AgCuZnSiTe3Se (P1) | DFT (LDA) | hole mass (harmonic mean over directions): 0.166 m_e | energy of mixing from AgCuZnSiSe4 and AgCuZnSiTe4 in the I-4 structure: 10.12 meV/atom
KAlSe2 (C2) | DFT-PBEsol (remark: doubtful) | hole mass (harmonic mean over directions): 1.775 m_e
Li2TiF6 (P-31m) | SCAN+rVV10 | hole mass (harmonic mean over directions): 2.181 m_e
TlInS2 (R3m) | SCAN | hole mass (harmonic mean over directions): 0.342 m_e
As4Te4SeS (P2/m) | DFT (LDA) (remark: doubtful) | hole mass (harmonic mean over directions): 0.224 m_e
GaB2P3 (Imm2) | DFT-PBEsol | hole mass (harmonic mean over directions): 0.276 m_e | shear modulus (Hill average): 104.3 GPa | Young's modulus (Hill average): 248.1 GPa | Poisson's ratio (Hill average): 0.189 | Vickers hardness (empirical estimate): 15.76 GPa
AcAg2BSe3S (P1) | DFT-r2SCAN | hole mass (harmonic mean over directions): 0.383 m_e | energy of mixing from AcAg2BS4 and AcAg2BSe4 in the I222 structure: 3.464 meV/atom
LuAuO2 (P63/mmc) | PBEsol+U+D3 | hole mass (harmonic mean over directions): 0.663 m_e
Au2SiS3 (Cc) | vdW-DF-C09 | hole mass (harmonic mean over directions): 0.646 m_e
Ca2CN2Cl2 (C2/m) | GLLB-SC | hole mass (harmonic mean over directions): 1.972 m_e
BeZnTeSe (Cc) | DFT-r2SCAN | hole mass (harmonic mean over directions): 0.305 m_e | highest zone-centre vibration of the computed cell: 485.7 cm⁻¹ | energy of mixing from BeZnTe2 and BeZnSe2 in the I-42d structure: 20.61 meV/atom
ZnCd4S2Se3 (Imm2) | DFT-r2SCAN | hole mass (harmonic mean over directions): 0.299 m_e